monoclinic ordered Cu2CdSn0.5Si0.5SSe3 (Cm) by rev-vdW-DF2 (remark: doubtful: the gap is so narrow that the bands may be crossed or inverted) → calculated lowest direct band-gap energy E_dir 0.066 eV